Q: What does revPBE give for Sb(Ge) in Ge (germanium) (1 in 32) (remark: doubtful: it includes the strain energy of another functional's geometry)?
A: The ΔE_sub is 0.73 eV.

Task: estimate the PET-OMat-S (machine-learned potential) result for In substituting for Ag in AgAu [R-3m] (1 in 16).
Answer: ΔE_sub -0.25 eV

Task: estimate the PBE+D3(BJ) result for Br(Te) (site 3 of 6) in Bi₃SbTe₆ [Cm] (1 in 18).
Answer: ΔE_sub -0.44 eV

Task: estimate the vdW-DF result for Cu(Mn) in Bi₂MnTe₄ [R3̄m] (1 in 4) (remark: doubtful: it includes the strain energy of another functional's geometry).
Answer: ΔE_sub 1.07 eV

Task: estimate the DFT (PBEsol) result for As(S) in a sheet of SSeTi (1 in 12).
Answer: ΔE_sub 2.10 eV

Task: estimate the MACE-MPA-0 (machine-learned potential) result for Fe(Co) (site 2 of 2) in Co₃NiSi₈ [Pmmm] (1 in 6).
Answer: ΔE_sub 0.56 eV

Q: What does PET-OMAD-S (machine-learned potential) give for Cu(Li) in Hg₃Li [P6₃/mmc] (under +1.2% of biaxial strain in the (0001) plane, 1 in 6)?
A: The ΔE_sub is 1.70 eV.

Q: What does DFT-LDA give for Cd(In) (11-fold site) in In₃Ni₂ [P3̄m1] (1 in 18) (remark: doubtful: it includes the strain energy of another functional's geometry)?
A: The ΔE_sub is 0.26 eV.

Q: What does DFT (PBEsol) give for P(S) in Cd₃SSe₂ [P3̄m1] (1 in 4)?
A: The ΔE_sub is 1.81 eV.

Q: What does DFT-LDA give for S(N) in CMoN₂Ti₂ [P6̄m2] (1 in 8) (remark: doubtful: it includes the strain energy of another functional's geometry)?
A: The ΔE_sub is 2.04 eV.

Task: estimate the DFT (PBE) result for Zn(Ag) in rocksalt silver(I) chloride [Fm3̄m] (1 in 16) (remark: doubtful: it includes the strain energy of another functional's geometry).
Answer: ΔE_sub 0.06 eV

Task: estimate the MACE-MPA-0 (machine-learned potential) result for C(N) (site 1 of 2) in InN₃Sc₂ [Immm] (under +2.4% of biaxial strain in the (001) plane ({110} on the underlying cubic axes), 1 in 15).
Answer: ΔE_sub 2.81 eV

Q: What does DFT (PBEsol) give for As(S) (next to 3 Be and 1 Zn) in BeS₂Zn [P3m1] (under -3% of biaxial strain in the (0001) plane, 1 in 18) (remark: doubtful: it includes the strain energy of another functional's geometry)?
A: The ΔE_sub is 2.96 eV.

Q: What does SevenNet-l3i5 (machine-learned potential) give for La(Ti) in 1T-titanium diselenide (1 in 9) (remark: doubtful: it includes the strain energy of another functional's geometry)?
A: The ΔE_sub is -0.14 eV.

Task: estimate the DFT (PBEsol) result for Pd(Au) (site 3 of 3) in Au₃Cu₄InSn₄ [P4mm] (1 in 6) (remark: doubtful: it includes the strain energy of another functional's geometry).
Answer: ΔE_sub -0.19 eV

Q: What does r²SCAN+D4 give for Al substituting for Zn in HgZnTe2 [R3m] (1 in 7)?
A: The ΔE_sub is 1.00 eV.